Within PBEsol, Co at the Σ9 (114)[1-10] symmetric tilt grain boundary in bcc W (one solute atom per 0.85 nm²) (remark: only its sign in r2SCAN was checked against measurements) is found to have a Rice-Wang strengthening energy per solute atom (positive = strengthening, negative = embrittling), solute left at its as-cleaved site of 0.00 eV.
Within r2SCAN, a Ga atom (bonded to 4 O; 3.80 Å from the defect) at an O vacancy (charge +2; the missing O was bonded to 2 Ga and 1 Zn; nearest metals Ga at 1.6 Å, Zn at 1.9 Å, Zn at 2.5 Å, Ga at 2.8 Å and Zn at 3.1 Å) in amorphous InGaZnO4 (remark: such values missed their lab check; a learned potential made the glass; includes a lasting rearrangement of the glass) is found to have a ⁷¹Ga quadrupolar coupling constant C_Q of 14.6 MHz and a ηQ of 0.51.
Within r2SCAN+rVV10, a single Mn adatom on α-cristobalite SiO2(101) with 4.9 single silanols per nm² (non-reacted adsorption configuration) (remark: this method missed its lab check) is found to have an adatom binding energy Eb, free-atom reference (positive = bound) of 0.44 eV.
Within LDA, lanthanum-doped wurtzite GaN (16.7% of cation sites) ((0001) film with εxx = εyy = +1% in the film plane, one Ga₄₀La₈N₄₈ SQS supercell, all dipoles reversed together via the layered hexagonal structure) (remark: not checked against measurements) is found to have a transition-state energy for polarization switching, relative to the initial polar state of 418.7 meV per formula unit, an energy difference between the reversed and initial states at fixed dopant positions of 8.7 meV per formula unit and a Ps along c (ΔP/2) of 117.9 μC/cm².
Within PBE0-D3(BJ)/SMD//B3LYP-D4, aqueous-phase Ge–H bond breaking by the OH⁻ ion in GeH(GeH₃)F-H (a molecular model of germanium) (plus 3 explicit H2O, etchant conc. 1 M, proceeding associatively) (remark: this method missed its lab check; no saddle was found, so a constrained structure stands in for it; in ωB97M-V/SMD it lies below a neighboring minimum, so is no barrier from that side) is found to have a G(TS1) − G(separated reactants) for Ge–O formation at 25 °C of 30.1 kJ/mol.
Within HSE06, an O vacancy near the interface of monoclinic HfO2(001) on amorphous SiO2 (2.5 Å into the monoclinic HfO2 from interface 1, total charge 0, reaction: among the atoms of the O vacancy + H2, a step that breaks Hf-H and forms Hf-H and Hf-H) (remark: one path at one site in one model; the start was held apart, and is no minimum; not checked against measurements) is found to have an EIS − E(site⁰) − E(H₂, gas) of 0.29 eV.
gas-phase DEA with rearrangement of the fragment anion (e⁻ + Zr(SH)₄ → Zr(SH)₃⁻ + SH) was studied in CCSD(T)//ωB97X-D3(BJ) (remark: not checked against measurements), where its thermochemical threshold Eth(0 K) equals 0.37 eV.
Within RPBE, C11b MoSi₂ (103)[010] symmetric tilt grain boundary containing interstitial B (1 solute atom per 0.99 nm²) (remark: not checked against measurements) is found to have a ΔE_seg for the preferred segregation site, vs an interstitial site in bulk MoSi₂ (<0 = bound) of -0.96 eV.
Within HSE06-D3//r2SCAN+rVV10, Hf(MeCp)2Me(OMe) adsorbed on Si(100)-(2×1), with one H on each dimer atom (non-dissociative adsorption, θ = 0.42 nm⁻²) (remark: not checked against measurements) is found to have an adsorption energy (negative if bound) of -0.79 eV.
The S–vacancy pair in Ge (at the measured lattice, charge -2, atom: Ge with 4 Ge at 2.50 to 3.11 Å, 2.0 Å from the defect) was studied in HSE06 ΔSCF on r2SCAN geometries (remark: such values missed their lab check; one k-point can split like atoms by about 0.3 eV), where its Ge 2p core-level binding energy shift from the defect-free crystal equals -1.09 eV.
Within r2SCAN, the N self-interstitial in GaN (charge -1, atom: Ga with 4 N at 1.82 to 1.96 Å, 2.8 Å from the defect) is found to have a QTAIM atomic charge of Ga in the ground state of 1.61 e and a Bader charge difference Δq of Ga (defective minus pristine crystal) of 0.00 e.
CH₃N(CH₂)CHCN(CH₃)CH₃(a) → CH₃N(CH)CHCN(CH₃)CH₃(a) + H(a) on the Co(0001) facet was studied in harmonic transition-state theory on r2SCAN+rVV10//rev-vdW-DF2 (remark: the same calculation in rev-vdW-DF2 missed its lab check on barriers), where its log10 k_fwd (s⁻¹) at 200 °C equals 8.0, its log10 k_fwd (s⁻¹) at 300 °C equals 8.9, its log10 k_fwd (s⁻¹) at 400 °C equals 9.5 and its log₁₀(k_−1/s⁻¹), reverse step, per site with θ = 1 for each reacting adsorbate, T = 300 °C equals 7.3.
the reaction Ru(chd)* → Ru* + chd* on Ru(0001) precovered with 1.9 C6H6 per nm² (1.59 nm² cell, chd: 1,3-cyclohexadiene) was studied in r2SCAN+rVV10//rev-vdW-DF2 (remark: the same calculation in rev-vdW-DF2 missed its lab check on clean surfaces' barriers; the saddle is mainly another motion than the bond's breaking; the clean surface's cell may differ in width), where its ΔEa,app (covered − clean), with gas-phase reference states equals 2.38 eV.
Within r2SCAN+rVV10, a vacuum-separated Hf₀.₅Zr₀.₅O₂ (101) slab containing 7 cation layers and constructed from the monoclinic structure (space group P21/c) (Hf and Zr alternating from plane to plane, clean and uncapped) (remark: not checked against measurements) is found to have a surface formation energy (mean of both faces) of 2.0 J/m^2, an excess energy over the monoclinic bulk crystal (space group P21/c) of 741.4 meV per cation and a vacuum-level difference ΔE_vac between the two sides (absolute value) of 0.02 eV.
Within r2SCAN on r2SCAN+rVV10 geometries, the reaction Si-N + H2 → Si-H + H-N of one molecule with one Si-N bond in Si₃N₄ in the amorphous state (minimum over the sampled bonds of this type) (remark: barely checked against measurements; a learned potential made the glass; probably about 0.2 eV too low, to judge by coupled cluster on molecules) is found to have a saddle-point energy (isolated molecule + pristine glass taken as zero) of 1.61 eV.
the gas-phase dissociation Nb(NtBu)H → Nb(NtBu) + H was studied in B2GP-PLYP-D3(BJ)//ωB97X-D3(BJ) (remark: not checked against measurements), where its bond dissociation energy at 0 K equals 2.81 eV.
dissociative ionization of gaseous PdOBr into PdO + Br⁺ + 2 e⁻ by electron impact was studied in CCSD(T)//ωB97X-D3(BJ) (remark: not checked against measurements), where its thermochemical threshold Eth(0 K) equals 14.30 eV.
Within LAK on r2SCAN geometries, a Zn atom (bonded to 5 O; 3.10 Å from the defect) at interstitial H (charge -1; as H on metal; nearest metals Zn at 1.7 Å, In at 1.9 Å, In at 2.6 Å, Zn at 2.7 Å and In at 3.0 Å) in amorphous oxide with a metal composition of In:Ga:Zn = 2:1:1 (remark: such values missed their lab check; a learned potential made the glass; usually not the lowest form at this charge) is found to have a zinc-67 quadrupolar coupling C_Q of 24.3 MHz.
Within r2SCAN+rVV10, P on S's site in free-standing monolayer PdS2 (pentagonal) is found to have a favored charge state with the Fermi energy at the gap centre of 0.00 e.
Within r2SCAN, the O self-interstitial complexed with the O self-interstitial in monoclinic O₂Zr (P2₁/c) (charge +2, C1 symmetry, local vibrational mode: the highest of 2, mainly a stretch of O-O) is found to have a share of the mode's kinetic energy (on the defect's O with the longer distance to its nearest O) of 0.50 and a squared amplitude of the normalized mass-weighted eigenvector on one O atom at a distance of 1.48 Å from the defect O of 0.49.
Within r2SCAN+rVV10, a C atom (bonded to H, C and N; 2.2 Å above the adsorbate-free surface's top heavy atom) of intact adsorbed imidazole on amorphous Al2O3 with 7.2 OH per nm² (coverage 0.90 per nm²) (remark: one small patch, and a learned potential made the glass; the surface is metastable, as it has a lower form) is found to have a carbon–hydrogen bond length of 1.07 Å, a C–C bond length of 1.36 Å and a carbon–nitrogen bond length of 1.38 Å.
Within RPBE on r2SCAN+rVV10 geometries, a short-circuited Pt(001)/PbTiO₃(001)/Pt(001) capacitor with a tetragonal P4mm film (17 cation-containing layers, PbO facing the electrodes, film at -2% equibiaxial strain, face-centred cubic Pt strained into registry with it, atomically abrupt, monodomain) (remark: not checked against measurements) is found to have an out-of-plane electric field in the film (negative when opposite to the polarization) of -1.8 MV/cm.
The Fe interstitial in monoclinic HfO₂ (charge +3, spin 3/2, about Ci symmetry, nucleus: Fe with 4 O at 1.81 to 1.85 Å and 2 Hf at 2.58 to 2.59 Å, part of the defect and with the most spin) was studied in DD-PBE0 on HSE06 geometries (remark: transition-metal guests' couplings missed their lab check; the orbital term is left out, and may be large), where its ⁵⁷Fe Fermi contact coupling equals 1.56 MHz and its iron-57 axial hyperfine constant (A∥ − A_iso)/2 equals -5.55 MHz.
Within PBEsol, the A step (close-packed, with a square microfacet) on the (111) surface of CoSi2 (fluorite structure, unreconstructed, terrace ending in a whole Si-Co-Si layer, one layer high, from the vicinal (112) surface with terraces 8.7 Å wide, second lowest-energy edge termination in PBEsol at midway chemical potentials, whose least coordinated atom is Si with 5 neighbours, stoichiometric, for the Co atom with 7 neighbours within 2.76 Å) is found to have a z − z_bulk (z along the outward normal of the vicinal surface) of 0.02 Å, an average bond length change relative to bulk of -0.3 % and an occupied d-band center relative to the Fermi level of -2.21 eV.